Calculated properties

Si40O40N18C10H14 model of amorphous SiOCN with 11 at.% hydrogen, reaction Si-C + CH3OH → Si-OCH3 + H-C of one molecule with one Si-C bond, at one 1.86 Å bond picked as typical, with the attacked Si bonded to 2 O, 1 N and 1 C, and the leaving C to 2 H and 2 Si at angles of 109°, 110° and 112° to the bond, with the molecule beside it, before it reacts | r²SCAN+rVV10 (remark: the glass is a bond-switching model) | Bader effective charge of the Si being attacked 3.12 e | Bader charge on the leaving C atom -1.48 e | net Bader charge on the reacting molecule's O -1.18 e | net atomic charge of the transferred H from Bader analysis 0.62 e